Calculated properties

formula  symmetry  system  theory  remark  transverse sound velocity v_t of the polycrystalline aggregate [km s⁻¹]  Θ_D (elastic) [K]  measured
monoclinic BiKSSe  Cm  -  PET-OMAD-S+D3(BJ) (machine-learned potential)  -  2.084  230.3  -
hexagonal CoMnP  P-62m  -  r2SCAN meta-GGA  -  3.948  580.3  -
cubic BiAgSr2  Pm-3m  -  PET-OMat-S (machine-learned potential)  -  1.498  154.9  -
triclinic InAu2Sb  P-1  -  PET-OMat-S (machine-learned potential)  -  1.184  140.3  -
trigonal MoBaAsO6  P-31c  -  PET-OMat-S (machine-learned potential)  -  2.728  368.1  -
monoclinic Al2Zn2Ti2Hf  C2/m  -  SevenNet-0 (machine-learned potential)  -  1.887  250.0  -
hexagonal RaO  P63/mmc  -  GAM  -  1.610  186.1  -
GaAl4As4Sb  I-4m2  -  r2SCAN meta-GGA  -  3.187  364.8  -
monoclinic AuAgK2S2  C2/m  -  r2SCAN meta-GGA  -  1.495  165.6  -
Al3Ga2N5  I-4m2  -  r2SCAN meta-GGA  -  5.247  784.4  -
rock-salt HfN  Fm-3m  -  r2SCAN meta-GGA  -  3.549  518.2  Debye temperature = 421 K (calorimetric)
RuIrNi3Al5  P-1  P-1 order with 67% unlike pairs  PET-OMat-S (machine-learned potential)  -  2.897  402.5  -
orthorhombic NiRu3  Imm2  -  HSE06 hybrid DFT  -  3.599  513.8  -
Y3Co3Sn  Cmcm  -  r2SCAN meta-GGA  -  2.176  265.9  -
monoclinic Ni4PtPd2Fe  Pm  -  EAM (force field)  -  2.119  307.0  -
hexagonal PdZrGe  P63mc  -  r2SCAN meta-GGA  -  2.761  352.1  -
rhombohedral CaSrNI  R3m  -  HSE06 hybrid DFT  -  2.573  291.4  -
orthorhombic Ag2CsBr3  Cmcm  -  GGA-PBEsol  -  1.004  104.3  -
monoclinic TlAg2RbSe2  C2/m  -  PET-MAD-S 1.6 (machine-learned potential)  -  1.532  167.5  -
tetragonal TiPt4CoRu2  P4/mmm  -  GGA-PBEsol  not the ground state  3.054  420.0  -
MoSbF6  P-3  -  PET-OMat-S (machine-learned potential)  not the ground state  1.987  245.1  -
tetragonal Zn2Fe4HfGe  P4/mmm  -  GGA-PBEsol  doubtful: it relaxed to a cell whose proportions differ from the given one's by over 8%  2.840  408.5  -
monoclinic ordered Cd0.5Hg0.25Zn0.25S  Cm  -  Stillinger-Weber (force field)  -  2.440  282.6  -
tetragonal CoIrCr4Si2  P-4m2  -  r2SCAN meta-GGA  doubtful  3.268  468.9  -